Simulation summary

revTPSS gives Pb3In2O5Se (space group P4/mmm) (remark: doubtful: it includes the strain energy of another functional's geometry) a formation energy of -1.08 eV per atom.
r²SCAN+rVV10 gives SrSnBr4 (space group P2/m) a calculated band gap of 2.82 eV.
SevenNet-l3i5 (machine-learned potential) predicts that CaPd7 intermetallic (space group Fm-3m) has a formation energy of -0.26 eV per atom.
PBEsol predicts that SrScIr4 intermetallic (space group F-43m) (cell parameters taken from SrYIr4) has a calculated band gap of 0.00 eV.
PBEsol gives TaHfCN (space group R3m) a resistivity times mean free path, ρλ (in the basal plane) of 7.633 10⁻¹⁶ Ω m² and a resistivity times mean free path, ρλ (along c) of 12.95 10⁻¹⁶ Ω m².
revM11 gives Cd2Sc3InO8 (cadmium scandium indium oxide) (space group R-3m) a calculated smallest direct gap of 9.685 eV.
PBE0 gives RbTlS (rubidium thallium sulfide) (space group R3m) a calculated band gap of 2.76 eV.
LDA (VWN) gives Pt3Pd intermetallic (space group I4/mmm) (-1.5% isotropic strain within the (001) plane) a density of states within about 0.2 eV of the Fermi level of 1.848 states/eV per atom and a mean Fermi velocity of 3.244 10⁵ m/s.
vdW-DF-cx gives WVSiGe (space group Pmm2) (remark: doubtful: it includes the strain energy of another functional's geometry) a formation energy of -0.09 eV per atom.
PBEsol predicts that Co3Ag2Al intermetallic (space group C2/m) has a lowest optical phonon at the zone centre (negative if imaginary) of 98.84 cm⁻¹.
r²SCAN gives SnPt3Ge2 (tin platinum germanide) (space group P6/mmm) (remark: doubtful) a density of states within about 0.2 eV of the Fermi level of 0.466 states/eV per atom.
PBEsol gives Ta4CoSi (tantalum cobalt silicide) (space group I422) (uniaxially strained by +1.6% along [110]) (remark: without LO-TO splitting) a highest zone-center phonon of 429 cm⁻¹.
r²SCAN predicts that CsZnInBr5Cl (space group P1) has a highest zone-centre vibration of the computed cell of 241.7 cm⁻¹ and an energy of mixing from CsZnInCl6 and CsZnInBr6 in the P312 structure of -0.271 meV/atom.
r²SCAN predicts that CsGeO6I (space group P312) (remark: without LO-TO splitting) has a highest zone-center phonon of 710 cm⁻¹.
r²SCAN gives Pb3Sn2SeTe4 (space group I4mm) a lattice constant a of 4.533 Å, a lattice constant c of 32.17 Å, a density of 7.278 g/cm³ and a mean distance to the nearest neighbour of 3.065 Å.
OFR2 gives BaCu2Sb2 (space group P4/nmm) a formation energy of -0.53 eV per atom.